DFT results

| Crystal | Symmetry | System | Functional | Remark | Result |
|---|---|---|---|---|---|
| antiferrodistortive STO | - | Zn_Ti, charge -1, spin 1/2, about C1 symmetry | PBEsol on HSE06 geometries | this charge is never the stable one; some of the distortion may be the host's own | combined contribution of all oxygen atoms to the net spin magnetisation 1.01 electrons; combined contribution of all strontium atoms to the net spin magnetisation -0.01 electrons; combined contribution of all titanium atoms to the net spin magnetisation -0.04 electrons; combined contribution of all zinc atoms to the net spin magnetisation 0.04 electrons |
| cassiterite (tin dioxide) | - | Ru_Sn, charge +1, spin 3/2, about D2h symmetry | r2SCAN on HSE06 geometries | - | combined contribution of all oxygen atoms to the net spin magnetisation 0.90 electrons; combined contribution of all ruthenium atoms to the net spin magnetisation 2.06 electrons; combined contribution of all tin atoms to the net spin magnetisation 0.04 electrons |
| anatase titanium dioxide | I4_1/amd, no. 141 | Y_Ti, charge 0, spin 1/2, about C2v symmetry | r2SCAN on HSE06 geometries | a lower, rearranged state exists | combined contribution of all oxygen atoms to the net spin magnetisation 1.05 electrons; combined contribution of all titanium atoms to the net spin magnetisation -0.05 electrons; combined contribution of all yttrium atoms to the net spin magnetisation 0.00 electrons |